Simulation summary

Ra2YOsO6 (space group Fm-3m), Ba dopant on a Ra site (Ba_Ra), site fraction 1/8 by r2SCAN+D3(BJ)-ATM (remark: not the ground state) => total magnetic moment per cell 12 μ_B, largest atomic spin magnetic moment 1.604 μ_B
α-PbO2-type tin dioxide (space group Pbcn), Mn dopant on a Sn site (Mn_Sn), 12.5% Mn doping by r2SCAN => total magnetic moment per cell 3 μ_B, largest atomic spin magnetic moment 2.673 μ_B
In7GaP2As6 (space group Pmm2), neutral As vacancy (site 3 of 4), 32-atom cell by HSE06 (remark: doubtful) => total magnetic moment per cell 0.000 μ_B, largest atomic spin magnetic moment 0.000 μ_B
SrVSi2O7 (space group Cmcm), P dopant on an O site (P_O) (site 4 of 4), site fraction 1/28 by WC => total magnetic moment per cell 3 μ_B, largest atomic spin magnetic moment 1.005 μ_B